DFT results

rhombohedral ScBiS<sub>3</sub> in R3c / r²SCAN / distance between the nearest scandium and sulfur atoms 2.56 Å / distance between the nearest bismuth and sulfur atoms 2.78 Å
monoclinic Sc<sub>2</sub>GeTe<sub>4</sub> in C2/m / r2SCAN+rVV10 / distance between the nearest scandium and tellurium atoms 2.87 Å / distance between the nearest germanium and tellurium atoms 2.97 Å
monoclinic RbCaN<sub>3</sub>H<sub>6</sub> in C2/c / r²SCAN / distance between the nearest nitrogen and hydrogen atoms 1.02 Å / distance between the nearest calcium and nitrogen atoms 2.49 Å / distance between the nearest rubidium and nitrogen atoms 3.02 Å
tetragonal SrCu<sub>2</sub>B<sub>2</sub>O<sub>6</sub> in I4/mcm / r²SCAN / distance between the nearest boron and oxygen atoms 1.36 Å / distance between the nearest copper and oxygen atoms 1.92 Å / distance between the nearest strontium and oxygen atoms 2.63 Å
RbBiO2 in C2/c / r²SCAN / distance between the nearest bismuth and oxygen atoms 2.08 Å / distance between the nearest rubidium and oxygen atoms 2.85 Å
cubic CuLi<sub>2</sub>Sb in F-43m / r²SCAN / distance between the nearest copper and antimony atoms 2.73 Å / shortest Li–Li bond length 2.73 Å
monoclinic V<sub>2</sub>ScAgO<sub>7</sub> in C2 / r²SCAN / distance between the nearest vanadium and oxygen atoms 1.68 Å / distance between the nearest scandium and oxygen atoms 2.08 Å / distance between the nearest silver and oxygen atoms 2.33 Å
orthorhombic VGa<sub>2</sub>O<sub>4</sub> in Imma / r2SCAN+U / distance between the nearest gallium and oxygen atoms 1.86 Å / distance between the nearest vanadium and oxygen atoms 2.10 Å
trigonal CrDyTeO<sub>6</sub> in P-31c / r2SCAN+U / distance between the nearest tellurium and oxygen atoms 1.93 Å / distance between the nearest chromium and oxygen atoms 1.99 Å / distance between the nearest dysprosium and oxygen atoms 2.30 Å
bazirite (ZrBaSi<sub>3</sub>O<sub>9</sub>) / r²SCAN / distance between the nearest silicon and oxygen atoms 1.61 Å / distance between the nearest zirconium and oxygen atoms 2.09 Å / distance between the nearest barium and oxygen atoms 2.78 Å
orthorhombic CaCTeO<sub>5</sub> in Pbca / r²SCAN / distance between the nearest carbon and oxygen atoms 1.27 Å / distance between the nearest tellurium and oxygen atoms 1.84 Å / distance between the nearest calcium and oxygen atoms 2.37 Å
rhombohedral IrCdSr<sub>3</sub>O<sub>6</sub> in R-3c / r²SCAN / distance between the nearest iridium and oxygen atoms 2.03 Å / distance between the nearest cadmium and oxygen atoms 2.34 Å / distance between the nearest strontium and oxygen atoms 2.54 Å
monoclinic Ru<sub>3</sub>SrO<sub>9</sub> in P2<sub>1</sub>/m / r²SCAN / distance between the nearest ruthenium and oxygen atoms 1.85 Å / distance between the nearest strontium and oxygen atoms 2.49 Å
monoclinic NH<sub>4</sub>BeF<sub>3</sub> in P2<sub>1</sub>/c / r2SCAN+rVV10 / distance between the nearest nitrogen and hydrogen atoms 1.02 Å / distance between the nearest beryllium and fluorine atoms 1.50 Å
cubic InYF<sub>6</sub> in Fm-3m / r²SCAN / distance between the nearest indium and fluorine atoms 2.07 Å / distance between the nearest yttrium and fluorine atoms 2.17 Å
tetragonal MnNiTeO<sub>6</sub> in P4<sub>2</sub>nm / r2SCAN+U / distance between the nearest manganese and oxygen atoms 1.91 Å / distance between the nearest tellurium and oxygen atoms 1.93 Å / distance between the nearest nickel and oxygen atoms 2.01 Å
Ruddlesden-Popper Al<sub>2</sub>Sm<sub>2</sub>SrO<sub>7</sub> / r²SCAN / distance between the nearest aluminum and oxygen atoms 1.86 Å / distance between the nearest samarium and oxygen atoms 2.32 Å / distance between the nearest strontium and oxygen atoms 2.62 Å
tetragonal InLa<sub>2</sub>O<sub>2</sub> in I4/mmm / r²SCAN / distance between the nearest lanthanum and oxygen atoms 2.38 Å / distance between the nearest lanthanum and indium atoms 3.72 Å
ZrFe2Si2 in I4/mmm / r²SCAN / shortest Si–Si bond length 2.30 Å / distance between the nearest iron and silicon atoms 2.37 Å / distance between the nearest zirconium and silicon atoms 2.84 Å
Ba2Ru3O10 in C2/m / r²SCAN / distance between the nearest ruthenium and oxygen atoms 1.80 Å / distance between the nearest barium and oxygen atoms 2.67 Å
Ba2NiRuO6 in R-3m / r2SCAN+U / distance between the nearest ruthenium and oxygen atoms 1.92 Å / distance between the nearest nickel and oxygen atoms 2.01 Å / distance between the nearest barium and oxygen atoms 2.86 Å
monoclinic GaZnAgS<sub>3</sub> in Cm / r²SCAN / distance between the nearest gallium and sulfur atoms 2.23 Å / distance between the nearest zinc and sulfur atoms 2.29 Å / distance between the nearest silver and sulfur atoms 2.54 Å
monoclinic GaInTe<sub>3</sub> in Cc / r2SCAN+rVV10 / distance between the nearest gallium and tellurium atoms 2.57 Å / distance between the nearest indium and tellurium atoms 2.73 Å
SrB4O6F2 in P-1 / r²SCAN / distance between the nearest boron and oxygen atoms 1.35 Å / distance between the nearest boron and fluorine atoms 1.44 Å / distance between the nearest strontium and fluorine atoms 2.42 Å